Crystal  Symmetry  Method  Volume [Å³/atom]
orthorhombic MoFeSr4O8  Cmmm  PBE+U  14.3
orthorhombic ZrHfSi4  F222  DFT-PBE  16.4